[transition-state theory on rev-vdW-DF2//r2SCAN+rVV10] Ge(110):H, reaction BCl3(g) + H* → BCl2* + HCl(g) (exchange with a surface group; the two bonds swap partners) at a surface Ge atom, surface cell area 1.36 nm² (remark: not checked against measurements): common logarithm of the barrier-crossing frequency per free site, in s⁻¹, from the gas at 1 Torr and 300 °C = -9.7, common logarithm of the barrier-crossing frequency per free site, in s⁻¹, from the gas at 1 Torr and 400 °C = -7.9, common logarithm of the barrier-crossing frequency per free site, in s⁻¹, from the gas at 1 Torr and 500 °C = -6.6, common logarithm of the rate constant in s⁻¹ for the adsorbed reactant to cross the barrier at 300 °C = -1.2, common logarithm of the rate constant in s⁻¹ for the adsorbed reactant to cross the barrier at 400 °C = 0.8, common logarithm of the rate constant in s⁻¹ for the adsorbed reactant to cross the barrier at 500 °C = 2.3
[rev-vdW-DF2] HCOO/Ru(10-15) adsorption system: net charge of the adsorbed species by Bader analysis = -0.59 e, adsorption-induced work function shift Δφ for a surface area of 1.35 nm² per adsorbate = -0.15 eV, highest-frequency harmonic mode of the adsorbate = 2970 cm⁻¹
[DD-RSH-CAM] normal spinel Al2MgO4, substitutional Cr impurity at the Al site (Cr(Al)): nearest-neighbour Cr–O distance, charge state +3 = 1.73 Å, Cr displacement from the ideal lattice site, charge state +3 = 0.02 Å, nearest-neighbour Cr–O distance, charge state +1 = 1.89 Å, Cr displacement from the ideal lattice site, charge state +1 = 0.00 Å, nearest-neighbour Cr–O distance, charge state 0 = 1.97 Å, Cr displacement from the ideal lattice site, charge state 0 = 0.00 Å
[PBE0-D3(BJ)//ωB97X-D3(BJ)] gas-phase EI fragmentation pathway BH2(CF3) + e⁻ → BH(CF3) + H⁺ + 2e⁻ (remark: not checked against measurements): thermodynamic threshold energy at 0 K = 18.02 eV
[rev-vdW-DF2] the reaction cyclo[CH2CH2CH2CHCH]* → cyclo[CH2CH2CHCHCH]* + H* on Rh(111): d(C–H) at the transition state for the bond being cleaved = 1.42 Å, TS imaginary mode frequency with a frozen slab (absolute value) = 693 cm⁻¹, net adsorbate charge at the transition state from Bader analysis = -0.03 e, E_ZPE(TS) − E_ZPE(IS) = -0.17 eV
[r2SCAN-D4//ωB97X-D3(BJ)] gas-phase dissociative ionization e⁻ + Si(OH)3(OMe) → Si(OH)3 + OCH3⁺ (rearranged) + 2 e⁻ (remark: not checked against measurements): thermodynamic threshold energy at 0 K = 12.38 eV
[HSE06+D3(BJ)//r2SCAN+rVV10] 6-atom rhenium nucleus on the clean α-Al2O3(0001) surface, most stable structure located, not reacted with the substrate (remark: the same calculation in r2SCAN+rVV10 missed its lab check; the flat form isn't level): energy gain per atom on clustering of isolated adatoms (positive if clustering is favorable) = 3.07 eV, average energy per atom needed to remove all atoms of the cluster from the surface to vacuum as free atoms = 4.64 eV, energy cost of dividing into two surface-bound clusters with 4 and 2 atoms = 5.15 eV
[r2SCAN+rVV10] H-covered Si(001)-2×1, loss peak (mostly the Ge-H stretch of GeH bonded to three Si) in the infrared difference spectrum (after less before, reacting groups only, field normal to the surface, 20 cm-1 line width) of the step BH3(g) + H* → BH2* + H2(g) (at a surface Ge atom next to Si), 2.4 nm² cell (remark: not checked against measurements; this method's intensities are noisy on Si and Ge, and weak ones by twofold or more; the product may have lower forms): IR intensity loss per cell (equivalent single line of the same peak height) = 26 km/mol
[RPBE on r2SCAN+rVV10 geometries] zero-bias MIM junction of FE Hf0.5Zr0.5O2(001) (Pca2_1) with Pt(111) on both sides, film thickness 8 cation planes, chemically ordered alloy, face-centered cubic platinum strained in-plane to match the film, atomically sharp interfaces, single-domain state, P measured from cubic fluorite (remark: the same calculation in r2SCAN+rVV10 missed its lab check; the electrode is strained by up to 5.7%; an electrode reconstructed; includes any change in the interface's bonding): electron barrier change ΔΦn upon polarization switching (away from the electrode minus toward it) = -0.13 eV
[ωB97X-D3(BJ)] gaseous 4-MeC6H4NH2, name: 4-methylaniline: zero-point energy = 3.967 eV
[r2SCAN+rVV10//rev-vdW-DF2] the reaction CH3C(CH2)NC(CH3)NC(CH3)CH3* → CH3C(CH2)NC(CH3)NC(CH2)CH3* + H* on Ni-terminated δ-Ni2Si(100) (axes b < a < c) (remark: not checked against measurements): reaction energy for separately adsorbed reactants and products = -0.30 eV
[r2SCAN+rVV10] polar orthorhombic (space group No. 29) HfO2 co-substituted with Al (12.5% of cation sites) and Ge (6.25% of cation sites) plus compensating O-site vacancies (3.12% of O sites), no applied stress, one SQS realization with cell contents Hf26Al4Ge2O62 (remark: not checked against measurements; the polar phase is strongly distorted): average ion-clamped dielectric constant ε∞ = 4.49
[HSE06-D3(BJ)//r2SCAN+rVV10] (111) surface of BaF2, reaction Ba* + F* + Sn(acac)2(g) → Ba(acac)* + SnF(acac)(g) at a top Ba atom (originally bonded to 7 F), surface unit cell of 1.48 nm² (remark: not checked against measurements): ΔE of ligand uptake = -0.04 eV
[ωB97M-V//ωB97X-D3(BJ)] gas-phase fragmentation of the MnCl(CO)5⁻ anion to MnCl(CO)4⁻ and neutral CO (remark: not checked against measurements): dissociation energy D_0 = 0.16 eV
[r2SCAN+rVV10] glassy LaAlO3, reaction La-O + NH3 → La-NH2 + H-O of one molecule with one La-O bond, at one 2.33 Å bond picked as typical, with the attacked La bonded to 7 O, and the leaving O to 1 Al and 2 La at angles of 98° and 131° to the bond, at the transition state (remark: a learned potential made the glass; other bonds change too): Bader charge on the attacked La atom = 2.14 e, Bader charge on the leaving O atom = -1.48 e, Bader charge on the N atom of the molecule = -1.51 e, QTAIM charge of the transferred H atom = 0.55 e
[ωB97M-V without VV10//ωB97X-D3(BJ)] gaseous EtOH, name: ethanol: dipole moment = 1.59 D, mean static electronic polarizability volume α′ = 4.98 Å3
[r2SCAN-D4//ωB97X-D3(BJ)] gas-phase dissociative electron attachment e⁻ + Zn(CH2Ph)Cl → ZnCl⁻ + CH2Ph (remark: not checked against measurements): thermodynamic threshold energy at 0 K = 0.36 eV
[ωB97X-D3(BJ)] gaseous GeCl2(PMe3)⁺, doublet, cation of: dichloro(trimethylphosphine)germanium: distance between the central Ge atom and a coordinating Cl atom = 2.123 Å, internuclear separation R(Ge–P) = 2.348 Å, angle Cl-Ge-Cl = 111 deg, Cl-Ge-P bond angle = 102 deg
[DFT (PBEsol)] Chevrel phase Mo6CdS8, r2SCAN-optimized geometry: ρ₀λ product along a (constant mean free path approximation) = 33.6 ×10⁻¹⁶ Ω m², (ρ₀λ)_c, constant mean free path = 27.7 ×10⁻¹⁶ Ω m², ρ0λ from the directionally averaged conductivity in the constant-mean-free-path approximation = 31.4 ×10⁻¹⁶ Ω m²
[r2SCAN on r2SCAN+rVV10 geometries] clean RuAl(110), surface Ru atom (bonded to 6 Al and 4 Ru, and to Ti of the adsorbate; 0.2 Å below the adsorbate-free surface's top heavy atom) beside intact adsorbed TiCl4, surface coverage 1.00 nm⁻² (remark: partly dissociated, with a bond stretched by over 18%; at best metastable, as a reacted form is lower): ground-state q_Bader(Ru) = -1.85 e, Bader charge of Ru with the core hole (hole charge included) = -1.78 e
[detailed balance with unit sticking on r2SCAN+rVV10//rev-vdW-DF2] Al(Me-amd)(CH3)2* on mixed Al/Sc-terminated Al3Sc(111), Me-amd: N,N'-dimethylacetamidinate (remark: the same calculation in rev-vdW-DF2 missed its lab check on binding energies): log10 of the desorption rate constant in s⁻¹ at 200 °C = 7.0, log10 of the desorption rate constant in s⁻¹ at 300 °C = 9.4, log10 of the desorption rate constant in s⁻¹ at 400 °C = 11.1
[HSE06 hybrid DFT] low quartz (SiO2), C-Sn pair (C(O)–Sn(Si)), charge +1, spin 1/2, about C1 symmetry, nucleus: O with 1 C at 1.42 Å, 1 Si at 1.70 Å and 1 Sn at 2.30 Å, part of the defect, 1.42 Å from the atom with the most spin (remark: this charge is never the stable one): ¹⁷O Fermi contact term = -1.07 MHz, anisotropic ¹⁷O hyperfine coupling constant b (A∥ = a + 2b) = -9.63 MHz, ¹⁷O CQ = -8.72 MHz, EFG asymmetry (Vxx − Vyy)/Vzz = 0.62, integrated spin magnetization in the atom's Voronoi volume = 0.056 electrons, p-projected spin magnetization within the atom's PAW sphere = 0.029 electrons
[r2SCAN meta-GGA] amorphous ternary oxide containing indium and gallium in a mole ratio of 2 to 1, In atom (neighbours O at 2.12, 2.16, 2.20, 2.23 and 2.25 Å; nearest metal Ga at 3.04 Å; 2.1 Å from the defect) with the most spin in its sphere at an O vacancy (charge +1; the missing O was bonded to 1 In and 2 Ga; nearest metals Ga at 2.0 Å, In at 2.1 Å, Ga at 2.6 Å, Ga at 2.9 Å and In at 3.6 Å) (remark: a learned potential made the glass; the structure isn't a minimum in HSE06; it may ionize in a larger cell; this form is never the stable one in HSE06): l = 0 component of the spin population in the atom's PAW augmentation sphere = 0.069 electrons, p-projected spin density integrated over the atomic PAW sphere = 0.040 electrons, local d spin magnetization in the PAW sphere = 0.009 electrons
[DD-PBE0] Cl on O's site in amorphous In-Zn oxide (In:Zn = 1:2), at an O site originally bonded to Zn at 1.88 Å, In at 2.03 Å, In at 2.05 Å, Fermi level at the conduction band minimum, against ½Cl2 and ½O2 (remark: a learned potential made the glass; not checked against measurements; one site in one model; includes a lasting rearrangement of the glass): E_f (q = +1) = 1.82 eV